Simulation summary

Formula; Space group; Theory; Lowest q = 0 optical phonon frequency ν_opt (minus sign if imaginary) [1/cm]; Electron-phonon coupling constant λ; Electron mean free path (EMFP) at 300 K [nm]
W3MoC4; Pmm2; DFT-PBEsol; 170.5; 0.158; 23.94